tetragonal Ca4 Na1 S12 Ta3 [No. 122] was studied in hybrid DFT (HSE06), where its calculated band gap equals 3.26 eV.
tetragonal Tc2 V3 [No. 123] was studied in DFT (r2SCAN), where its calculated band gap equals 0.00 eV.
orthorhombic Ge1 Pb1 S4 Sn2 [No. 26] was studied in hybrid DFT (HSE06), where its calculated band gap equals 1.52 eV.
Within DFT (r2SCAN), BiInS2 [R-3m] is found to have a calculated band gap of 0.00 eV.